First-principles data

α-cristobalite SiO2(101) with 4.9 single silanols per nm², band of the torsion of OH bonded to Si (one mode per cell) at the reacting site after the step O-H* + HfCp2Cl2 → O-Hf(C5H5)2Cl* + HCl, 1.6 nm² cell by DFT-PBEsol (remark: such values missed their lab check in r2SCAN+rVV10; the product may have lower forms; less sure, as it couples to atoms that were held) => harmonic frequency 526 1/cm
SiH2(NHtBu)2 adsorbed on bare bixbyite In2O3(111), coverage 0.56 per nm², reacted: split into SiC8H21N2 (on In and O) and H (on O), 1 Si-H and 1 N-H bonds opened and 1 N-H bond formed by rev-vdW-DF2//r2SCAN+rVV10 (remark: not checked against measurements; electrons probably enter the slab's conduction band, so it's sensitive to the cell and method; other products may be lower) => energy change on reactive adsorption of the gas-phase molecule (negative if exothermic) -4.14 eV
Si2N2O (disilicon dinitride oxide) (Cmc2_1), Bi-on-Si substitution, charge -2, spin 1/2, about C1 symmetry, nucleus: Bi with 1 O at 2.08 Å and 1 N at 2.24 Å, part of the defect and with the most spin by PBEsol on HSE06 geometries (remark: this charge is never the stable one) => Voronoi atomic spin population ρ 0.506 electrons
rutile TiO2 with 1 In for Ti and 1 interstitial H in 16 formula units, lowest arrangement found, stress-free, space group P1 by HSE06 on r2SCAN+rVV10 geometries (remark: not checked against measurements; the rutile cell can't hold a distortion that may lower it) => theoretical VBM–CBM gap 3.5 eV